crystal	space group	functional	volume-normalized absorption cross section of a small nanosphere in water (400–700 nm) [μm²/μm³]	volume-normalized absorption cross section of a small nanosphere in water (700–1350 nm) [μm²/μm³]
Mg₂Rh₂IrZn₅	P4/mbm	r²SCAN	16	8.1